{"compound": "Ca-Ga compound Ca3Ga4", "space_group": "Immm, No. 71", "method": "r2SCAN", "Drude plasma energy ħΩ_p [eV]": 3.50, "Fermi-surface rms average of vF [×10⁵ m/s]": 4.65, "λ × ρ0 [×10⁻¹⁶ Ω m²]": 20.2, "smallest principal plasma frequency [eV]": 2.17, "maximum plasma frequency [eV]": 4.56, "resistivity × MFP along the best axis [×10⁻¹⁶ Ω m²]": 13.0}
{"compound": "Zr-Pd-Ga compound ZrPdGa", "space_group": "P-6m2, No. 187", "method": "r2SCAN", "Drude plasma energy ħΩ_p [eV]": 4.54, "Fermi-surface rms average of vF [×10⁵ m/s]": 4.68, "λ × ρ0 [×10⁻¹⁶ Ω m²]": 12.3, "smallest principal plasma frequency [eV]": 3.24, "maximum plasma frequency [eV]": 6.40, "resistivity × MFP along the best axis [×10⁻¹⁶ Ω m²]": 6.11}
{"compound": "Mg-Ag-Ga compound Mg4Ag4Ga3", "space_group": "C2/m, No. 12", "method": "r2SCAN", "Drude plasma energy ħΩ_p [eV]": 5.56, "Fermi-surface rms average of vF [×10⁵ m/s]": 9.28, "λ × ρ0 [×10⁻¹⁶ Ω m²]": 15.4, "smallest principal plasma frequency [eV]": 4.38, "maximum plasma frequency [eV]": 6.30, "resistivity × MFP along the best axis [×10⁻¹⁶ Ω m²]": 12.5}
{"compound": "yttrium gallium silicide Y3GaSi", "space_group": "Cmmm, No. 65", "method": "r2SCAN", "Drude plasma energy ħΩ_p [eV]": 1.63, "Fermi-surface rms average of vF [×10⁵ m/s]": 2.70, "λ × ρ0 [×10⁻¹⁶ Ω m²]": 52.4, "smallest principal plasma frequency [eV]": 1.37, "maximum plasma frequency [eV]": 1.97, "resistivity × MFP along the best axis [×10⁻¹⁶ Ω m²]": 36.5}